Computed values

hybrid DFT (HSE06) predicts that N-site C in Al1 N1 (spin magnetic moments of 1 and 0 μB in charge states +4 and +3, respectively) (remark: it has rearranged away from the named sites; one charge is never the lowest (negative U); an unsure charge correction; such energies were too low in their lab check) has a vertical photoluminescence energy for electron capture at charge +4 of 3.92 eV and a vertical photoionization energy for hole emission from charge state +4 of 1.68 eV.